{"compound": "Ag at the fcc Cu Σ5 (310)[001] symmetric tilt GB", "system": "one solute atom per 0.81 nm²", "method": "r2SCAN", "remark": "not checked against measurements", "free-surface segregation energy from a substitutional site in bulk Cu (negative if bound) (solute left where the cleavage finds it) [eV]": -0.70}
{"compound": "titanium at the coincidence-lattice interface of copper (111) with the tantalum-terminated (0001) face of WC-type TaN", "system": "one solute atom per 0.66 nm², matched at 4:3 surface cells, rotated by 30°, TaN strained by -0.6% and -0.6%", "method": "r2SCAN", "remark": "not checked against measurements; an idealized interface, with no sites tried inside the TaN; the host has moments that may be an artifact; the conductor would break within itself first", "free-surface segregation energy from a substitutional site in bulk Cu (negative if bound) (solute on the TaN fracture surface) [eV]": -0.38}